| formula | space group | case | functional | result |
|---|---|---|---|---|
| BaHMgP | P63mc | (0001) plane strained biaxially by -2% | PET-OMAD-S+D3(BJ) (machine-learned potential) | strain energy 5.794 meV/atom; average in-plane stress (tensile positive) -2.383 GPa |
| GeLa2Rh | Amm2 | - | DFT (PBEsol) | Poisson's ratio νH in the Hill approximation 0.387; longitudinal wave speed cL in a polycrystal 3.533 km/s; transverse acoustic velocity vT in polycrystalline form 1.518 km/s; Debye temperature from elastic constants 176.3 K |